Calculated properties

Q: What does LAK on r2SCAN geometries give for an O atom (bonded to 1 In, 1 Ga and 2 Zn; 3.13 Å from the defect) at an O vacancy (charge 0; the missing O was bonded to 1 Ga and 3 Zn; nearest metals Zn at 1.2 Å, Ga at 1.9 Å, Zn at 2.3 Å, Zn at 2.6 Å and Zn at 3.6 Å) in amorphous indium gallium zinc oxide with an atomic ratio of In:Ga:Zn = 2:1:2 (remark: such values missed their lab check; a learned potential made the glass)?
A: The quadrupole coupling C_Q of ¹⁷O is -2.58 MHz.

Q: What does HSE06 on r2SCAN geometries give for an O atom (bonded to 1 In and 2 Ga; 2.78 Å from the defect) at an O vacancy (charge +2; the missing O was bonded to 2 Ga and 1 Zn; nearest metals Zn at 2.1 Å, Ga at 2.3 Å, Ga at 2.9 Å, Ga at 3.0 Å and Zn at 3.7 Å) in amorphous indium gallium zinc oxide with an atomic ratio of In:Ga:Zn = 1:2:1 (remark: such values missed their lab check; a learned potential made the glass)?
A: The quadrupole coupling C_Q of ¹⁷O is 4.11 MHz.

Q: What does LAK on r2SCAN geometries give for an O atom (bonded to 3 Ga and 1 Zn; to 2 Ga and 1 Zn without the defect; 2.48 Å from the defect) at an O vacancy (charge 0; the missing O was bonded to 2 Ga and 1 Zn; nearest metals Ga at 1.3 Å, Zn at 1.8 Å, Ga at 2.4 Å, Ga at 2.9 Å and Zn at 3.5 Å) in non-crystalline Ga-Zn oxide of metal composition Ga:Zn = 5:1 (remark: such values missed their lab check; a learned potential made the glass)?
A: The quadrupole coupling C_Q of ¹⁷O is 3.20 MHz.

Task: estimate the r²SCAN result for an O atom (bonded to 1 In, 1 Ga and 1 Zn at 1.91 to 2.09 Å) in amorphous indium gallium zinc oxide with an atomic ratio of In:Ga:Zn = 3:2:1 (no defects, quench #5) (remark: such values missed their lab check; a learned potential made the glass).
Answer: quadrupole coupling C_Q of ¹⁷O 3.57 MHz and field-gradient asymmetry η 0.71

Q: What does r²SCAN give for an O atom (bonded to 3 Ga; 3.05 Å from the defect) at interstitial H (charge -1; as a hydroxyl; nearest metals Ga at 2.3 Å, Ga at 2.5 Å, Ga at 2.6 Å, Ga at 2.7 Å and Ga at 2.7 Å) in non-crystalline In-Ga oxide of metal composition In:Ga = 1:5 (remark: such values missed their lab check; a learned potential made the glass; metals trap two of the electrons, and in HSE06 such forms are almost never as stable as charge +1; includes a lasting rearrangement of the glass)?
A: The quadrupole coupling C_Q of ¹⁷O is 6.19 MHz and the field-gradient asymmetry η is 0.34.

Task: estimate the r²SCAN result for an O atom (bonded to 2 Ga and 1 Zn at 1.85 to 1.90 Å) (the lower in coupling of 2 such) in non-crystalline Ga-Zn oxide of metal composition Ga:Zn = 2:1 (no defects, quench #3) (remark: such values missed their lab check; a learned potential made the glass).
Answer: quadrupole coupling C_Q of ¹⁷O 3.57 MHz and field-gradient asymmetry η 0.26

Q: What does HSE06 on r2SCAN geometries give for an O atom (of a hydroxyl; neighbours In at 2.16 Å (which has 6 O), In at 2.17 Å (5 O), In at 2.33 Å (5 O); H at 0.990 Å; 0.99 Å from the defect) at interstitial H (charge +1; as a hydroxyl; nearest metals In at 2.6 Å, In at 2.6 Å, In at 2.7 Å, Zn at 2.8 Å and Zn at 2.9 Å) in non-crystalline In-Zn oxide of metal composition In:Zn = 2:1 (remark: such values missed their lab check; a learned potential made the glass)?
A: The quadrupole coupling C_Q of ¹⁷O is -5.22 MHz and the field-gradient asymmetry η is 0.43.

Task: estimate the HSE06 on r2SCAN geometries result for an O atom (bonded to 1 In, 1 Ga and 1 Zn; 3.48 Å from the defect) at an O vacancy with one H 3.6 Å away (charge -1; as H on metal; the missing O was bonded to 2 In and 1 Zn; the metals nearest to the vacant site are Zn at 1.4 Å, Ga at 1.5 Å, In at 2.4 Å, Zn at 2.9 Å and Zn at 3.5 Å) in amorphous InGaZnO₄ generated with a cooling rate of 3 K/ps (remark: such values missed their lab check; a learned potential made the glass; metals trap two of the electrons, and in HSE06 such forms are almost never as stable as charge +1).
Answer: quadrupole coupling C_Q of ¹⁷O 5.47 MHz